Calculated properties

Calculations on cubic perovskite BaNbO3 [Pm-3m] with AM05 yield a D(E) averaged from about 0.4 eV below to about 0.4 eV above EF of 0.252 states/eV per atom.
With r2SCAN, we obtain for K2SF6 [No. 225] a cell volume per atom of 15 Å³/atom.
Calculations on calcium magnesium silicide (CaMgSi) [No. 186] with HSE06 yield a D(E) averaged from about 0.2 eV below to about 0.2 eV above EF of 0.043 states/eV per atom.
Calculations on Ga3Sb3Te4Se2 [No. 2] with r2SCAN yield a cell volume per atom of 28 Å³/atom.
Calculations on Cs2AuCl [No. 123] with DD-RSH-CAM yield a computed minimum direct band gap of 3.877 eV.
When unstrained GeSe2 (amorphous) is measured, the optical gap is 2.2 eV (optical absorption). Calculations on GeSe2 [P63mc] (-1.5% biaxial strain in the (0001) plane) with HISS (remark: doubtful) yield a computed bandgap of 0.3 eV.
With HSE06, we obtain for LiZn3 [P63/mmc] a computed bandgap of 0.0 eV.
Calculations on WNiCu2 [No. 99] with r2SCAN yield a density of 12.46 g/cc, a mean NN distance of 2.519 angstrom, a unit-cell parameter a of 2.625 angstrom, a lattice parameter c of 7.151 angstrom and an average nearest-neighbor distance at the 12-coordinate W site of 2.651 angstrom.
Calculations on WPt2Cu [No. 123] with LDA yield a formation energy from the elements of -0.3 eV atom⁻¹.
Calculations on Sn3GeTe4 [R3m] with LDA (VWN) (remark: doubtful: it includes the strain energy of another functional's geometry) yield an alloy formation enthalpy from the R3m parent compounds GeTe and SnTe of 17.52 meV per atom.
With HSE06, we obtain for Si3C [No. 12] (-0.75% (001) biaxial strain) a computed bandgap of 0.0 eV.
With r2SCAN, we obtain for La2ZnSi [No. 38] (at the lattice parameters of La2AlSi) a computed bandgap of 0.0 eV.
Calculations on ZrIrGe [No. 189] with SCAN+rVV10 yield a D(E) averaged from about 0.2 eV below to about 0.2 eV above EF of 0.493 states/eV per atom.
Calculations on Pt2Te3S [P-3m1] with r²SCAN+D3(BJ) (remark: doubtful: the cell and its end members may not have kept one structure) yield an alloy formation enthalpy from the P-3m1 parent compounds PtS2 and PtTe2 of 55.79 meV per atom.
With HSE12, we obtain for MgScTi [No. 156] a bulk modulus B0 of 65 GPa.
With MEAM (force field), we obtain for L12 PtCu3 (+2.4% biaxial strain parallel to (001), zero out-of-plane strain) (remark: without LO-TO splitting) a maximum zone-center phonon frequency (no LO-TO splitting) of 178 cm⁻¹.